Computed values

| Compound | Symmetry | System | Theory | Density of electronic states g(E) within roughly 0.2 eV on either side of the Fermi level [states/eV per atom] |
|---|---|---|---|---|
| Mo4Nb3 | C2/m | (1 0 0) face, 10.1 Å thick film | PBEsol | 1.032 |
| Sn2CuAu | P-3m1 | - | PBEsol | 0.321 |